Simulation summary

With r2SCAN, we obtain for the C_O–C_O pair in monoclinic Ga2O3 (charge -2, at a 3-fold site of O, Ci but nearly C2h symmetry, atom: one of the defect's two C, with 1 C and 3 Ga as neighbours) a largest eigenvalue of the on-site force-constant matrix (all other atoms held fixed) of 27.3 eV/Å², an intermediate principal value of the onsite force-constant tensor Φ_ii (all other atoms clamped) of 25.6 eV/Å² and a self-force constant along the softest principal axis with the rest of the lattice frozen of 23.3 eV/Å².